DFT results

* Hf3Zr2S6Te4 in Cm, monoclinic: HSE06+D3(BJ) DOS near E_F (about ±0.4 eV) 0.165 states/eV per atom
* MgVO2 in C2/m, monoclinic, Y replacing Mg, site fraction 1/8: r²SCAN+rVV10 substitutional energy 1.5 eV
* ZrRh5Al4, slab model of the (101) surface, about 9 Å thick, orientation given in the ordered crystal's axes, with indium in place of the outermost aluminum: GGA-PBEsol mean distance to the closest neighbouring atom 2.529 angstrom, thickness between the outermost atoms 8.854 angstrom, nearest-neighbour separation between a substitutional atom and the host film 2.686 angstrom
* Ru4Co5Ir3 in C2: r²SCAN average volume per atom 12 A^3/atom